DFT results

Ru2PtNiAl4 (space group R-3m) by DFT (r2SCAN) → atomic volume 13.0 Å^3/atom